- Cr4CdMgSe8 (F-43m, no. 216): LDA (remark: doubtful: it includes the strain energy of another functional's geometry) ΔH_mix relative to CdCr2Se4 (Fd-3m) and MgCr2Se4 (Fd-3m) -0.727 meV per atom